Simulation summary

[r2SCAN ΔSCF on HSE06 geometries] Al2O3/Al0.25Ga0.75N(0001) interface, O atom (bonded to 3 Al at 1.76 to 2.04 Å; 2.1 Å from the defect's centre; 3.1 Å into the amorphous Al2O3 from the interface at the Ga face (0001) of Al0.25Ga0.75N) at an O vacancy (charge +2; 3.6 Å into the amorphous Al2O3 from the interface at the Ga face (0001) of Al0.25Ga0.75N) in a stack (remark: atoms' shifts narrowly missed their lab check; one small model of the interface; the glass has partly ordered; includes a wider rearrangement of the stack): change in the same atom's O 1s binding energy on introducing the defect = 1.03 eV
[ωB97X-D3(BJ)] bimolecular gas-phase abstraction step CF3 + AlH(CH3)2 → CHF3 + Al(CH3)2: activation entropy at 298 K and 1 bar relative to the separated reactants on the doublet surface = -157.7 J/(mol K), zero-point energy correction to the activation enthalpy from separated reactants (doublet pathway) = -0.8 kJ/mol
[r2SCAN+rVV10] MFM capacitor at 0 V (ferroelectric: tetragonal P4mm PbZr0.5Ti0.5O3 (001), both electrodes: Pt (001)), 16 cation planes thick, ending in (Zr,Ti)O2 below and PbO above, ordered alloy, fcc Pt strained to fit the film, abrupt single-domain model, polarized away from the top interface, at the interface that the polarization points toward (remark: not checked against measurements): interfacial separation (outermost film cations to first electrode plane) = 2.14 Å, vertical buckling in the electrode's terminating layer at the interface = 0.17 Å, Bader charge summed over the near half of the electrode, per interface area = -2.40 e/nm², mean Bader charge q_Bader of the film's outermost O = -1.22 e, height of the film's outermost O atom relative to its last cation plane = -0.18 Å
[ωB97M-V/C-PCM//B3LYP-D4 with no outer waters] complexation of aqueous Ru(OH)4(H2O)2 by C2H2O4 to form RuO(C2O4)(H2O)3 plus 2 H2O, ligand, in any protonation state: oxalate (remark: not checked against measurements, and ωB97M-V/SMD's mean absolute error on binding constants is 9.3 log units): log Keq at 25 °C = 13.5
[ωB97M-V//ωB97X-D3(BJ)] gas-phase protolysis ScCp2Cl + HCOOH → Sc(HCOO)CpCl + CpH (remark: this method missed its lab check on activation energies): enthalpy of activation at 298 K (singlet pathway, from separated reactants) = -14.1 kJ/mol
[rev-vdW-DF2] bilayer of GaSe-type GaInSe2 (Se-Ga-In-Se from the bottom) on SnSe2 in AbC AccA stacking, stacking notation starts at the bottom, capitals mark anions, common in-plane lattice imposed on the layers (remark: not checked against measurements): valence band maximum with respect to the top-surface vacuum level = -6.089 eV, conduction band edge Ec relative to the vacuum level on the upper side = -5.597 eV
[r²SCAN] niobium disilicide (NbSi2) (#180), Pd in solid solution, chemical potentials bounded by the elemental phases or spontaneous vacancy formation, competing compounds not considered (remark: this method missed its lab check): equilibrium activation energy Q for diffusion via Si vacancies in the Nb-rich limit, measured from its lowest-energy site = 2.27 eV, Q (V_Si mechanism, equilibrium, Si-rich, from the most stable site) = 3.68 eV
[harmonic transition-state theory on rev-vdW-DF2] elementary step CHCCCHCHO* + O* → CHCCCHCO* + OH* on Ir(100) (remark: this method missed its lab check on barriers; a lower minimum than the products' lies just after the saddle): log10 of the reverse rate constant in s⁻¹ at 300 °C, per site at unit coverages = 0.6
[r2SCAN ΔSCF on HSE06 geometries] a-Al2O3/a-SiO2 stack, O atom (bonded to 3 Al at 1.71 to 1.84 Å; 2.3 Å from the defect's centre; 2.8 Å into the amorphous Al2O3 from the interface) at an O vacancy (charge +2; 2.6 Å into the amorphous Al2O3 from the interface) in a stack (remark: atoms' shifts narrowly missed their lab check; one small model of the interface; not converged with the cell's size): O 1s binding energy shift relative to the average inside the defect-free amorphous Al2O3 = 2.90 eV
[r²SCAN] amorphous In-Ga-Zn-O (In:Ga:Zn = 1:1:2), Ga atom (with a share of the trapped electrons; neighbours O at 1.84, 1.98 and 1.98 Å; nearest metal Ga at 2.48 Å; 1.42 Å from the defect) at an O vacancy with one H 2.1 Å away (charge -1; as H on metal; the missing O was bonded to 2 Ga and 1 Zn; the metals nearest to the vacant site are Ga at 1.4 Å, Ga at 1.4 Å, Zn at 2.1 Å, In at 3.1 Å and Zn at 3.1 Å) (remark: not checked against measurements; a learned potential made the glass; metals trap two of the electrons, and in HSE06 such forms are almost never as stable as charge +1; without the cell's charged background, about 0.2 eV higher per unit of positive charge; with the core hole its sign may differ): initial-state Ga 1s core-level shift (CLS) from the mean Ga binding energy in the defect-free film = 0.27 eV, change in the atom's initial-state Ga 1s binding energy on introducing the defect = 0.48 eV
[GGA-PBEsol] amorphous SiO2 with 4.1 OH/nm², band of the bend of OH bonded to Si (mixed with the Si-O stretch of OH bonded to Si; one mode per cell) at the reacting site after the step O-H* + (O)2Hf(NEtMe)2* → (O)3Hf(NEtMe)* + HNEtMe (earlier: Hf(NEtMe)4 binds at O-H and loses NEtMe as HNEtMe, then the grafted group loses NEtMe as HNEtMe to another O-H), 1.5 nm² per periodic cell (remark: not checked against measurements; one small patch, and a learned potential made the glass; the product may have lower forms): infrared intensity I⊥ (per cell, field perpendicular to the surface plane) = 24 km/mol
[G0W0@ωB97X-D3(BJ)//ωB97X-D3(BJ)] gaseous As(NEtMe)2(OH), name: bis(ethylmethylamino)(hydroxy)arsine: ionization energy of occupied level 1, counted from the highest, degenerate levels grouped = 8.2 eV, ionization energy of occupied level 2, counted from the highest, degenerate levels grouped = 8.7 eV, ionization energy of occupied level 3, counted from the highest, degenerate levels grouped = 10.5 eV, ionization energy of occupied level 4, counted from the highest, degenerate levels grouped = 11.1 eV, ionization energy of occupied level 5, counted from the highest, degenerate levels grouped = 12.0 eV, ionization energy of occupied level 6, counted from the highest, degenerate levels grouped = 12.3 eV